Crystal	System	Theory	Average anion off-centring along the polar direction, relative to the fluorite sites [Å]
polar orthorhombic (Pca21) Hf0.5Zr0.5O2 with Sc on 3.12% of the cation sites and P on 3.12% of the cation sites	stress-free, one quasi-random Hf15Zr15ScPO64 cell	r2SCAN+rVV10	0.256
Ca-substituted polar orthorhombic HfO₂ with Ca on 6.25% of cation sites and 3.12% of the O sites vacant to compensate it	(001) thin film under 0% biaxial strain, one quasirandom Hf₃₀Ca₂O₆₂ supercell	r2SCAN+rVV10	0.267